Computed values

amorphous HfO2 on an amorphous In3GaZn2O8 substrate, interstitial H (charge +1; 0.7 Å into the amorphous HfO2 from the interface; nearest its centre are H at 0.0 Å, O at 1.0 Å and O at 2.3 Å) in a stack; PBEsol on HSE06 geometries (remark: atoms' shifts narrowly missed their lab check; one small model of the interface); initial-state Hf 4f binding-energy shift caused by the defect (one atom 3.3 Å from the defect's centre): 0.11 eV
film of HfO2 on SiO2-covered Si(001), O vacancy (charge 0; 3.5 Å into the amorphous HfO2 from the SiO2/HfO2 interface nearest the channel's upper face; nearest its centre are Hf at 2.0 Å, Hf at 2.0 Å and Hf at 2.2 Å) in a stack; PBEsol on HSE06 geometries (remark: atoms' shifts narrowly missed their lab check; one small model of the interface); initial-state Hf 4f binding-energy shift caused by the defect (one atom 2.0 Å from the defect's centre, the lower in value of 2 sorts there): -0.16 eV; initial-state Hf 4f binding-energy shift caused by the defect (one atom 2.0 Å from the defect's centre, the higher in value of 2 sorts there): -0.04 eV; initial-state Hf 4f binding-energy shift caused by the defect (one atom 2.2 Å from the defect's centre): -0.09 eV; initial-state O 1s binding-energy shift caused by the defect (one atom 2.5 Å from the defect's centre): 0.15 eV; initial-state O 1s binding-energy shift caused by the defect (mean over 2 atoms 2.6 Å from the defect's centre): 0.10 eV; initial-state O 1s binding-energy shift caused by the defect (one atom 2.7 Å from the defect's centre): 0.12 eV